Calculated properties

MoTe$_{2}$O$_{7}$ [No. 31] by G₀W₀@r2SCAN (with r2SCAN's spin-orbit coupling added) => calculated G0W0+SOC direct band gap 4.72 eV, calculated offset of the smallest direct gap above the band gap in G0W0 with SOC 0.27 eV
MoSnO$_{4}$ [No. 88] by HSE06 => calculated band gap 2.2 eV
LiICl$_{2}$ [No. 166] by r2SCAN, of the electrons alone => optical birefringence 0.733, refractive index (RI) 1.931
UBaO$_{2}$F$_{4}$ [No. 82] by r2SCAN => average volume per atom 22 A^3/atom
TlWO3 [Pm-3m], wavelength: 633, thickness: 200 by PBEsol, for the best-conducting or the mean polarisation => lowest plasmon energy (best-conducting or mean polarization) 1.75 eV
MgKP [No. 129] by r2SCAN, with polar phonons by Feynman's polaron => electron large-polaron effective mass 0.278 mₑ, phonon-renormalized hole mass (Fröhlich polaron) 1.661 mₑ
AuCaSb [No. 194] by r2SCAN+rVV10 => V$_{zz}$(Ca) 0.31 10²¹ V/m², η$_{Q}$(Ca) 0.00, ⁴³Ca NQR frequency (±5/2 ↔ ±7/2) 0.07 MHz, ⁴³Ca quadrupolar coupling constant 0.31 MHz
barium hexafluoroplumbate(IV) (BaPbF$_{6}$) [No. 2] by r2SCAN => pressure derivative of the average refractive index (dn/dP) 9.89 10⁻³ per GPa, maximum stress-optic coefficient 13.61 per TPa, maximum M$_{2}$ (longitudinal acoustic mode) 6.80 10⁻¹⁵ s³/kg, maximum Brillouin figure of merit n⁷p²/(ρv) 77.8 10⁻⁹ m² s/kg